{"compound": "MgAl", "space_group": "Pmma", "method": "MACE-MPA-0 (machine-learned potential)", "highest zone-centre vibration of the computed cell [cm⁻¹]": 267.1, "energy of mixing from Mg and Al in the P63/mmc structure [meV/atom]": 2.513}
{"compound": "WTiIr2O8", "space_group": "Immm", "method": "GGA-PBEsol", "density of states within about 0.4 eV of the Fermi level [states/eV per atom]": 0.337}